Simulation summary

Crystal, Space group, System, Method, Result, experimental value
ScB5N6, R32, at 0.5 GPa, PBE+D3(BJ), mean electron effective mass 0.67 electron masses, -
CdZn3O4, P1, P1 order with 42% unlike pairs, DFT-PBEsol, formation energy -1.34 eV per atom, -
orthorhombic Pd3Li3Al2, Pmm2, -, DFT-r2SCAN, density of states within about 0.2 eV of the Fermi level 0.377 states/eV per atom, -
In2SeS, P63mc, -, PBE+D3(BJ), elastic constant C13 13.46 GPa; elastic constant C33 40.05 GPa; elastic constant C44 9.36 GPa; Poisson's ratio (Hill average) 0.277, -
MnAl, Pm-3m, -, DFT-PBEsol, density of states within about 0.2 eV of the Fermi level 1.000 states/eV per atom; mean Fermi velocity 2.814 10⁵ m/s; spin polarisation near the Fermi level -82.87 %; largest spin moment on one atom 1.729 μB, "MnAl (τ, P4/mmm): ordered moment = 1.94 μB (for Mn)"
cubic CaF2, -, (001) in-plane biaxial strain of -1.2%, DFT-PBEsol, density 3.317 g/cm³; mean distance to the nearest neighbour 2.333 Å; shortest distance from Ca to its first shell of neighbours 2.333 Å; longest distance from Ca to its first shell of neighbours 2.333 Å; strain normal to the (001) plane 0.700 %, "unstrained CaF2 (fluorite, Fm-3m): density = 3.179 g/cm³ (at STP)"
antiperovskite MgCo3C, -, -, TPSS, calculated band gap 0.00 eV, -
tetragonal ordered Na3OBr0.5I0.5, P4/mmm, "+1% biaxial strain parallel to (100), zero out-of-plane strain", MACE-MPA-0 (machine-learned potential), "energy relative to the unstrained cell 1.039 meV/atom; mean in-plane stress, positive in tension 0.782 GPa", -
rhombohedral ordered K0.5Li0.5NbO3, R3m, "R3m ordered phase, 20% dissimilar pairs", DFT-PBE, energy relative to the R3 order 309.3 meV/atom, -
hexagonal CsVI3, P63/mmc, ferromagnetic configuration, DFT-PBEsol, formation energy -1.08 eV per atom, -
Ga3PAs2, P3m1, -, PET-MAD-S 1.6+D3(BJ) (machine-learned potential), shear modulus (Hill average) 43.72 GPa; Young's modulus (Hill average) 108.6 GPa; elastic constant C11 136.8 GPa; elastic constant C12 41.05 GPa; elastic constant C13 32.34 GPa; elastic constant C33 146.6 GPa, -
orthorhombic Ir3VO8, Cmmm, -, DFT-PBEsol, net magnetic moment 0.05 μB per atom, -